Crystal, System, Method, Remark, Lower limit of log10 of the uptake rate on Cu(111) over that on fluorinated Al2O3 (150 °C), Lower limit of log10 of the uptake rate on Cu(111) over that on fluorinated Al2O3 (250 °C), Lower limit of log10 of the uptake rate on Cu(111) over that on fluorinated Al2O3 (350 °C), Upper limit of log10 of the uptake rate on Cu(111) over that on fluorinated Al2O3 (150 °C), Upper limit of log10 of the uptake rate on Cu(111) over that on fluorinated Al2O3 (250 °C), Upper limit of log10 of the uptake rate on Cu(111) over that on fluorinated Al2O3 (350 °C)
bare Cu(111) versus amorphous Al2O3 with 7.2 F per nm², "initial uptake of HfCl4 with no inhibitor, partial pressure of the precursor: 10 Pa", transition-state theory on rev-vdW-DF2//r2SCAN+rVV10 (no better than guessing on published processes), "this method missed its lab check on sticking probabilities; first steps on ideal surfaces, not a film's selectivity; one patch of a glass that a learned potential made; the limits are for a further step that takes 1 s or no time; the slab has a lower form; this approach missed its lab check on selectivity", -8.8, -10.2, -11.1, 2.1, 5.1, 7.1